{"compound": "As2Rb2Sn", "space_group": "Ibam", "system": "tellurium-on-arsenic substitution (TeAs), 1 out of 12", "method": "r2SCAN+D3(BJ)-ATM", "calculated widest band gap in the vicinity of the Fermi level [eV]": 0.657, "calculated HOMO-LUMO gap [eV]": 0.315}